Calculated properties

We ran r2SCAN on orthorhombic Sc6NiIr5 (space group Cmmm) (remark: metallic, and in good metals electrons carry most of the heat) and found that its bulk-to-shear modulus ratio is 2.50, its longitudinal acoustic velocity is 4.86 km s⁻¹, its shear wave velocity is 2.48 km s⁻¹, its vm is 2.78 km s⁻¹, its Debye temperature is 326 K and its κL,min is 0.85 W/mK.